Computed values

RPBE//rev-vdW-DF2 predicts that the surface reaction HCOOH_ads → CHOH_ads + O_ads on Mo(110) with 8.9 × 10¹⁴ cm⁻² of preadsorbed Cl (1.12 nm² cell) (remark: the layer rearranges into a higher form than its reference, and a lower one may exist) has an E_TS − E_IS, with the adsorbed reactant as initial state of 1.61 eV and a reverse activation barrier from the separately adsorbed products of 0.79 eV.